orthorhombic (Pca2_1) Hf<sub>0.5</sub>Zr<sub>0.5</sub>O<sub>2</sub>(001) ferroelectric capacitor with Ta-terminated TaN(111) electrodes at zero bias, 8 cation planes thick, ordered alloy, rock-salt TaN strained to fit the film, abrupt single-domain model, polarization counted from cubic fluorite, with 1/2 O removed for each outermost cation at its top interface, polarized away from the top interface, planes counted from the interface that the polarization points away from
functional: r2SCAN+rVV10
remark: not checked against measurements; an electrode reconstructed
layer-resolved density of states at E<sub>F</sub> for cation layer 1: 0.21 per eV per cation
layer-resolved density of states at E<sub>F</sub> for cation layer 2: 0.0096 per eV per cation
layer-resolved density of states at E<sub>F</sub> for cation layer 3: 0.00073 per eV per cation
layer-resolved density of states at E<sub>F</sub> for cation layer 4: 6e-05 per eV per cation
layer-resolved density of states at E<sub>F</sub> for cation layer 5: 5.5e-05 per eV per cation
layer-resolved density of states at E<sub>F</sub> for cation layer 6: 0.00073 per eV per cation

a shorted capacitor of polar (Pca21) ZrO2 (111) between Ru(0001) electrodes, 6 cation planes thick, hcp Ru strained to fit the film, abrupt single-domain model, polarization counted from cubic fluorite, polarized from bottom to top, with one O vacancy just under cation plane 6 from the bottom (by its place in the cubic fluorite), on a site that is fourfold in the bulk, one per 46 Å², neutral cell, planes counted from the interface that the polarization points away from
functional: r2SCAN+rVV10
remark: not checked against measurements
layer-resolved density of states at E<sub>F</sub> for cation layer 1: 0.091 per eV per cation
layer-resolved density of states at E<sub>F</sub> for cation layer 2: 0.0051 per eV per cation
layer-resolved density of states at E<sub>F</sub> for cation layer 3: 0.00034 per eV per cation
layer-resolved density of states at E<sub>F</sub> for cation layer 4: 0.00049 per eV per cation
layer-resolved density of states at E<sub>F</sub> for cation layer 5: 0.0089 per eV per cation
layer-resolved density of states at E<sub>F</sub> for cation layer 6: 0.14 per eV per cation